{"formula": "tetragonal Li4SrMg4(110) surface", "sg": "#139", "xc": "r2SCAN", "surface energy σ [J m-2]": 0.45}
{"formula": "Sn9Sb6OSe2", "sg": "P1", "case": "(11-2) surface", "xc": "r2SCAN", "surface energy σ [J m-2]": 0.34}
{"formula": "tetragonal AcCuSb2(102) surface", "sg": "#129", "xc": "r2SCAN+rVV10", "surface energy σ [J m-2]": 0.88}
{"formula": "Hf5As4", "sg": "P-3m1", "case": "(01-13) surface", "xc": "r2SCAN", "surface energy σ [J m-2]": 1.32}
{"formula": "tetragonal Ni5AlP(101) surface", "sg": "#123", "case": "spin-restricted", "xc": "r2SCAN", "surface energy σ [J m-2]": 2.27}
{"formula": "Ti14Nb5O4N17", "sg": "P-1", "case": "(-232) surface", "xc": "r2SCAN", "surface energy σ [J m-2]": 1.40}
{"formula": "Y4GaN3", "sg": "P63/mmc", "case": "(21-30) surface", "xc": "r2SCAN", "surface energy σ [J m-2]": 1.46}
{"formula": "monoclinic Na2Zn3O2Se2(110) surface", "sg": "#15", "xc": "r2SCAN", "surface energy σ [J m-2]": 0.43}
{"formula": "tetragonal BaCuGa(105) surface", "sg": "#109", "xc": "r2SCAN", "surface energy σ [J m-2]": 0.61}
{"formula": "tetragonal InAlTe2(310) surface", "sg": "#140", "xc": "r2SCAN+rVV10", "surface energy σ [J m-2]": 0.34}
{"formula": "cubic Hf6Pd16Ga7(110) surface", "sg": "#225", "xc": "r2SCAN", "surface energy σ [J m-2]": 1.54}
{"formula": "monoclinic CuScW2O8(130) surface", "sg": "#15", "xc": "r2SCAN", "surface energy σ [J m-2]": 0.75}
{"formula": "layered LiCoO2(0001) surface", "case": "spin-restricted", "xc": "r2SCAN", "surface energy σ [J m-2]": 1.24}
{"formula": "orthorhombic Y2NiSn6(010) surface", "sg": "#65", "case": "spin-restricted", "xc": "r2SCAN", "surface energy σ [J m-2]": 0.87}
{"formula": "orthorhombic Ni4GeSi(010) surface", "sg": "#31", "case": "different surface termination, without spin polarization", "xc": "r2SCAN", "surface energy σ [J m-2]": 1.68}
{"formula": "Li3Ag2AuGa4Al2O12", "sg": "C2/m", "case": "(001) surface", "xc": "r2SCAN", "remark": "may be polar", "surface energy σ [J m-2]": 2.29}